Calculated properties

crystal	case	theory	remark	EB(C 1s) (EF = 0, calibrated to one experimental line) [eV]
adsorbate-free Ru(0001)	C atom (bonded to H and 2 C, and to Ru of the surface; C-C 1.43 to 1.46 Å, C-surface Ru 2.22 Å) of intact adsorbed Ru(acac)3, coverage 0.63 per nm²	PBEsol ΔSCF on r²SCAN+rVV10 geometries	its lab check passed, but had no case like this; partly dissociated, with a bond stretched by over 18%	284.11